Simulation summary

TM predicts that CaLaCuTe3 (P2_1/m) has a m_e* of 0.46 m₀.
PBEsol predicts that Cs2SrZn2Se4 (C2/m) has an E_form of -1.20 eV atom⁻¹.